First-principles data

We ran LDA on wurtzite-structure GaN with 12.5% anion-site occupancy by oxygen and 4.17% charge-compensating metal-site vacancies (unstrained Ga<sub>46</sub>N<sub>42</sub>O<sub>6</sub> supercell) (remark: the same calculation in HSE06 missed its lab check) and found that its calculated E<sub>gap</sub> (counting any defect levels) is 1.45 eV.
We ran CCSD(T)//ωB97X-D3(BJ) on the gas-phase dissociative electron attachment e⁻ + AlH2(OMe) → AlH(OMe)⁻ + H (remark: not checked against measurements) and found that its thermodynamic threshold (T = 0 K) is 2.42 eV.